Simulation summary

Crystal; Symmetry; System; Theory; Result
ZrTe₂ (zirconium ditelluride); C2/m; -; DFT (LDA); elastic-constant Debye temperature TD 251.1 K
Ag₇Rh; Fm-3m; neutral rhodium-site vacancy, silver-rich, 32 atoms/cell; DFT-PBEsol; formation enthalpy 1.27 eV